Ru(10-15) with adsorbed CH2N
functional: rev-vdW-DF2
nearest surface Ru distance from adsorbate C: 2.19 Å
nearest surface Ru distance from adsorbate N: 2.02 Å
longest carbon-hydrogen bond length in the adsorbate: 1.15 Å
d(C–N) in the adsorbate: 1.43 Å